Simulation summary

At the r2SCAN+rVV10 level, TbLiK2Cl6 (P21/c, no. 14) (remark: 4f levels left out) shows a calculated bandgap energy of 5.9 eV.
At the DFT-HSE06 level, C20H13BrO2S (P-1, no. 2) shows a calculated bandgap energy of 3.4 eV.
According to DFT-HSE06, Ba3In2O5F2 (I4/mmm) has a calculated bandgap energy of 3.2 eV.
According to DFT-r2SCAN, FeNd2BaS5 (I4/mcm, no. 140) (remark: 4f levels left out) has a calculated bandgap energy of 0.2 eV.
According to DFT-HSE06, AuRb5O2Se (P4/mmm, no. 123) has a calculated bandgap energy of 2.4 eV.
According to r2SCAN+rVV10, Ba2Pd4PtBi3 (P-4m2) has a calculated bandgap energy of 0.0 eV.
According to DFT-HSE06, K2Ce2PuSe6 (C2/m) has a calculated bandgap energy of 1.3 eV.
At the DFT-r2SCAN level, Zn2RuMn (I4/mmm, no. 139) shows a calculated bandgap energy of 0.0 eV.